DFT results

crystal, system, functional, remark, result
amorphous SiO2 surface with an OH density of 4.1 nm⁻², "reaction [CHO2]* + Ru(EtCp)2 → EtCp* + [CHO2]Ru(EtCp) (Ru(EtCp)2 = bis(ethylcyclopentadienyl)ruthenium) at a full inhibitor layer of HCOOH (bound by HCOOH + OH* → CHO2* + H2O; 4.1 per nm²), less one molecule per cell,, surface cell area 1.45 nm²", ωB97M-V//r2SCAN+rVV10, "not checked against measurements; from a constrained structure, not a true saddle; one patch of a glass that a learned potential made; the constraint may raise the top; the slab has a lower form", transition-state energy relative to the separated reactants 2.81 eV; activation energy E_a referenced to the adsorbed state 3.76 eV
"Mo (110), bare", "reaction Ru(tmm)(CO)3 → C7H5O3Ru* + H* (by C-H scission; Ru(tmm)(CO)3 = tricarbonyl(trimethylenemethane)ruthenium) at a full inhibitor layer of ethanol (bound by EtOH → C2H5O* + ½ H2; 5.9 per nm²), less one molecule per cell,, surface cell area 1.54 nm²", r2SCAN+rVV10, "not checked against measurements; a lower path may exist; the inhibitors move aside, over an unknown barrier; the reference layer relaxed to a lower form; the top may be a constrained point on the way into the layer", "transition-state energy relative to the separated reactants 0.31 eV; TS energy on the inhibited surface relative to that on the uninhibited surface, each at its best site 5.49 eV"